DFT results

Task: estimate the PET-MAD (a learned potential) result for the Σ9(114) GB in Cu.
Answer: boundary energy 0.69 J/m² and excess volume 0.160 Å

Task: estimate the r²SCAN result for a Σ13(320) grain boundary in Mo.
Answer: boundary energy 1.956 J/m², excess volume 0.224 Å and specific resistance 0.661 fΩ m²

Task: estimate the r²SCAN result for a (10-14) grain boundary in Ru, second form.
Answer: boundary energy 1.903 J/m², excess volume 0.279 Å and specific resistance 0.511 fΩ m²